rev-vdW-DF2//r2SCAN+rVV10 run on Co(0001) (clean surface), reaction Ru(chd)(CO)3 → C9H7O3Ru* + H* (by C-H scission; Ru(chd)(CO)3 = tricarbonyl(1,3-cyclohexadiene)ruthenium), supercell area of 0.84 nm² (remark: r2SCAN+rVV10 missed its lab check on barriers; a higher saddle may lie on the way; a lower path may exist) finished: barrier height measured from the adsorbed state = 0.54 eV, TS energy relative to separated reactants = -2.06 eV